{"compound": "a Σ3(112) grain boundary in Mo with C in hole 1, in a 2-fold cell", "method": "r²SCAN (VASP, on a learned potential's structure, cutoff ev: 450, mesh ang: 32, semicore: True)", "E_seg per defect [eV]": -1.52}
{"compound": "(10-12) grain boundary in Ru with interstitial S at site 1", "method": "LDA (VASP, on a learned potential's structure, mesh ang: 32)", "E_seg per defect [eV]": -1.33, "interfacial energy of the grain boundary [J/m²]": -0.17}
{"compound": "Σ13(510) grain boundary in Mo with vacancies at both the loose site and the tight site", "method": "DFT-r2SCAN", "E_seg per defect [eV]": -3.00, "interfacial energy of the grain boundary [J/m²]": 1.999, "volume expansion per unit boundary area [Å]": 0.226, "specific resistance AR [fΩ m²]": 0.584}
{"compound": "a Σ3(112) grain boundary in W with Si for its roomy atom", "method": "r²SCAN (our DFT code, on a learned potential's structure, grain ang: 16, mesh ang: 40, relaxed ang: 10)", "E_seg per defect [eV]": -0.37, "interfacial energy of the grain boundary [J/m²]": 0.37}
{"compound": "Σ11(113) Ir GB in a 2-fold simulation cell with solute N inserted into interstitial void 1", "method": "LDA (VASP, on a learned potential's structure)", "E_seg per defect [eV]": 0.0800, "interfacial energy of the grain boundary [J/m²]": 0.69}
{"compound": "Σ5 (210) CSL boundary in Ir with S-for-Ir substitution at the large-volume site", "method": "r²SCAN (VASP, on a learned potential's structure, cutoff ev: 450, mesh ang: 32)", "E_seg per defect [eV]": -2.36}
{"compound": "a (10-13) grain boundary in Ru with C in hole 1 and O in hole 2 and C in hole 3", "method": "r²SCAN (VASP, on a learned potential's structure, cutoff ev: 450, mesh ang: 32, semicore: True)", "E_seg per defect [eV]": -0.79, "interfacial energy of the grain boundary [J/m²]": -0.88}
{"compound": "Σ11(113) GB in Co with substitutional Si at the compressed site", "method": "DFT-r2SCAN", "E_seg per defect [eV]": 0.19, "interfacial energy of the grain boundary [J/m²]": 0.85, "volume expansion per unit boundary area [Å]": 1.06, "specific resistance AR [fΩ m²]": 0.743}
{"compound": "a Σ19(331) grain boundary in Co with N in hole 1", "method": "r²SCAN (our DFT code, grain ang: 15, mesh ang: 32, relaxed ang: 10)", "E_seg per defect [eV]": -0.83}
{"compound": "a Σ5(210) grain boundary in Cu with O in hole 2, in a 2-fold cell", "method": "PET-MAD (a learned potential, grain ang: 20, relaxed ang: 15)", "E_seg per defect [eV]": -1.03, "interfacial energy of the grain boundary [J/m²]": 0.41, "volume expansion per unit boundary area [Å]": 0.607}
{"compound": "Ru (11-23) GB (model 2) with two vacancies (one at the open lattice site, one at the tight lattice site)", "method": "r²SCAN (our DFT code, on a learned potential's structure, coarse mesh)", "E_seg per defect [eV]": -1.61, "interfacial energy of the grain boundary [J/m²]": 3.566}
{"compound": "S-doped Cu Σ5(210) GB (interstitial site 1 + loose-site substitution)", "method": "HSE06 (our DFT code, on a learned potential's structure, coarse mesh)", "E_seg per defect [eV]": -1.26}
{"compound": "Σ5(310) Cu grain boundary with C at interstitial sites 1 and 3", "method": "PET-MAD (a learned potential)", "E_seg per defect [eV]": -0.28, "interfacial energy of the grain boundary [J/m²]": 0.5, "volume expansion per unit boundary area [Å]": 0.687}
{"compound": "Σ5 (210) CSL boundary in Ir with Cl-for-Ir substitution at the large-volume site", "method": "r²SCAN (our DFT code, on a learned potential's structure, mesh ang: 32)", "E_seg per defect [eV]": -2.29}
{"compound": "a Σ5(210) grain boundary in Rh with S in hole 1", "method": "LDA (VASP, on a learned potential's structure, mesh ang: 32)", "E_seg per defect [eV]": -2.04}
{"compound": "Σ5 (100) twist grain boundary in Cu with a vacancy at the loose site", "method": "r²SCAN (our DFT code, on a learned potential's structure, grain ang: 14, mesh ang: 67, relaxed ang: 9)", "E_seg per defect [eV]": -0.702, "interfacial energy of the grain boundary [J/m²]": 1.065}
{"compound": "a Σ27(552) grain boundary in W, second form, with F for its roomy atom and H for its tight atom", "method": "PET-MAD (a learned potential)", "E_seg per defect [eV]": -0.91, "volume expansion per unit boundary area [Å]": 0.833}
{"compound": "Σ = 11 (113) boundary in cobalt with phosphorus segregated to the large-volume substitutional site", "method": "DFT-r2SCAN", "E_seg per defect [eV]": -0.24, "interfacial energy of the grain boundary [J/m²]": 0.19, "volume expansion per unit boundary area [Å]": 0.997, "specific resistance AR [fΩ m²]": 0.976}
{"compound": "Σ3(112) GB in Mo with S segregated to the large-volume substitutional site in a 2-fold supercell", "method": "r²SCAN (VASP, on a learned potential's structure, cutoff ev: 450, mesh ang: 32, semicore: True)", "E_seg per defect [eV]": -0.91}
{"compound": "Si-doped Ir Σ3(111) GB (substitution at the compact site)", "method": "DFT-r2SCAN", "E_seg per defect [eV]": -0.53, "volume expansion per unit boundary area [Å]": 1.71}
{"compound": "Σ3(111) grain boundary in W with substitutional P at the tight site (2-fold supercell)", "method": "DFT-r2SCAN", "E_seg per defect [eV]": -2.37, "volume expansion per unit boundary area [Å]": 0.543}
{"compound": "a Σ9(114) grain boundary in Co, second form, with C in hole 1 and C in hole 3", "method": "PET-OMATPES (a learned potential, grain ang: 18, relaxed ang: 14)", "E_seg per defect [eV]": -0.63, "interfacial energy of the grain boundary [J/m²]": 0.42, "volume expansion per unit boundary area [Å]": 0.362}
{"compound": "a Σ19(331) grain boundary in Ir with O in hole 1", "method": "r²SCAN (our DFT code, on a learned potential's structure, grain ang: 16, mesh ang: 24, relaxed ang: 11)", "E_seg per defect [eV]": -1.81, "interfacial energy of the grain boundary [J/m²]": -0.26}
{"compound": "Σ19(331) CSL boundary in Ir with P solute in interstitial void 1", "method": "HSE06 (VASP, on a learned potential's structure, coarse mesh)", "E_seg per defect [eV]": -2.53, "interfacial energy of the grain boundary [J/m²]": -0.9}